First-principles data

boron and yttrium co-doped AlN, hexagonal BN-like polymorph with planarity enforced, 16.7% and 16.7% of cation sites respectively, fully relaxed, single Al₃₂B₈Y₈N₄₈ SQS / r²SCAN+rVV10 (remark: not checked against measurements) / ΔE vs. wurtzite (B4): 266.8 meV per formula unit
β-silicon nitride, point defect Pt_Si / r2SCAN meta-GGA / d_min(Pt–N), q = -4: 2.04 Å / magnitude of the Pt displacement from its lattice site for defect charge -4: 0.81 Å
Sc at the Σ11 (113)[11̄0] symmetric tilt grain boundary in fcc Cu, substitutional (Cu replaced), solute loading 4.72 atoms per nm² / LAK + Landauer transport (remark: the same calculation in r2SCAN missed its lab check on pure metals' clean boundaries; may not be converged) / additional specific resistance due to the solute: 0.456 fΩ m² / resistance-area product: 0.523 fΩ m² / average reflection probability R: 37.2 % / Landauer conductance per unit cross-sectional area: 0.7107 ×10¹⁵ S/m²
amorphous oxide with a metal composition of In:Ga:Zn = 1:1:4, O atom (bonded to 3 In and 1 Zn; 2.83 Å from the defect) at an O vacancy (charge 0; the missing O was bonded to 1 In and 3 Zn; nearest metals Zn at 1.5 Å, Zn at 1.7 Å, In at 1.9 Å, Zn at 2.5 Å and Zn at 3.6 Å) / HSE06 on r²SCAN geometries (remark: such values missed their lab check; a learned potential made the glass) / ¹⁷O quadrupole coupling C_Q (eQV_zz/h): 2.35 MHz
loss of one H atom from adsorbed CH₂C to the Co/Si-terminated CoSi(100) surface, leaving CHC* and H* / r²SCAN+rVV10//rev-vdW-DF2 (remark: not checked against measurements; the slab's lower magnetic state isn't used) / ΔrE for separately adsorbed species: 0.64 eV
Ti-site-substituted SrTiO₃ in the perovskite structure (2 Hf per 8 f.u.), one quasi-random cell, stress-free, space group Cmc21, pseudocubic axes a ≤ b ≤ c, single domain at 0 K and fixed strain / DFT-LDA (remark: the same calculation in r2SCAN+rVV10 missed its lab check; a very soft mode makes the permittivity uncertain along one axis; functionals give different space groups; the cell is polar, so this may be a frozen ferroelectric's response; omits the quantum motion that keeps real SrTiO3 non-polar) / lowest principal static dielectric constant: 61.7 / intermediate principal static dielectric constant: 192 / static relative permittivity εr (maximum principal value): 620
gas-phase addition of SiH₄ to WOF₄ to form WH(SiH₃O)F₄ / ωB97X-D3(BJ) / d(Si–H) of the broken bond in the product: 3.56 Å / Mayer bond order of the broken Si-H bond in the product: 0.00 / length of the newly formed W–H bond in the product: 1.72 Å / Mayer bond order of the new W-H bond in the product: 0.95 / length of the newly formed Si–O bond in the product: 1.68 Å / Mayer bond order of the new Si-O bond in the product: 0.91
conversion of adsorbed CHCHCCHO and adsorbed oxygen into adsorbed CHCHCCO and adsorbed OH on Ru(101̄5) / optB88-vdW//rev-vdW-DF2 (remark: the same calculation in rev-vdW-DF2 missed its lab check) / reaction barrier referenced to the separately adsorbed reactants: 1.97 eV
InGaZnO4 (R3m) with Ta on 25% of the In sites (3.1×10²¹ cm⁻³), crystal with Ga and Zn in separate layers, periodic array of neutral dopants, at the undoped r2SCAN lattice, no spin-orbit coupling / TASK on r²SCAN geometries (remark: not checked against measurements; dopant states pin the Fermi level, so the carrier count is an estimate) / mean energy of the second-lowest majority-spin Ta d level in the conduction band (above the valence band edge): 4.47 eV / bottom of the second-lowest majority-spin Ta d level in the conduction band (above the valence band edge): 4.07 eV / top of the second-lowest majority-spin Ta d level in the conduction band (above the valence band edge): 4.87 eV / filling of the second-lowest majority-spin Ta d level in the conduction band: 12 % / share on Ta of the second-lowest majority-spin Ta d level in the conduction band: 65 %
amorphous HfO2 with 6.7 OH per nm², MoOCl4 adsorbed, 1.19 nm² cell / rev-vdW-DF2//r²SCAN+rVV10 (remark: not checked against measurements; includes a rearrangement of the surface; one patch of a glass that a learned potential made) / molecular adsorption energy (negative if bound): -1.77 eV
amorphous SiC:H dielectric whose H atomic fraction is 42% (represented by Si₄₀C₄₄H₆₀), reaction Si-H + HF → Si-F + H2 of one molecule with one Si-H bond, one representative 1.51 Å bond, attacked Si coordinated by 1 H and 3 C, leaving H by 1 Si / PBE0-D3(BJ) on r²SCAN+rVV10 geometries (remark: barely checked against measurements; the glass is a bond-switching model; probably about 0.2 eV too low, to judge by coupled cluster on molecules) / energy of the transition state with respect to the separated reactants (free molecule and glass): 1.36 eV / activation barrier ΔE‡ referenced to the molecule's most stable precursor state at the bond: 1.64 eV
amorphous InGaZnO₄ (a-InGaZnO₄), O atom (bonded to 1 In, 1 Ga and 1 Zn; to 1 In, 1 Ga and 2 Zn without the defect; 3.37 Å from the defect) at interstitial H (charge -1; as a hydroxyl; nearest metals Zn at 2.3 Å, Zn at 2.5 Å, Ga at 2.6 Å, Zn at 2.6 Å and Ga at 2.7 Å) / LAK on r²SCAN geometries (remark: such values missed their lab check; a learned potential made the glass; metals trap two of the electrons, and in HSE06 such forms are almost never as stable as charge +1) / ¹⁷O quadrupole coupling C_Q (eQV_zz/h): 4.76 MHz